formula; case; method; remark; ⁶⁷Zn NQCC (C_Q) [MHz]
InGaZnO4 in the amorphous state; "Zn atom (bonded to 4 O; 3.57 Å from the defect) at an O vacancy (charge 0; the missing O was bonded to 2 In and 2 Zn; nearest metals In at 1.7 Å, Zn at 1.8 Å, In at 2.4 Å, Ga at 3.0 Å and Zn at 3.5 Å)"; LAK on r2SCAN geometries; "such values missed their lab check; a learned potential made the glass; includes a lasting rearrangement of the glass"; 17.5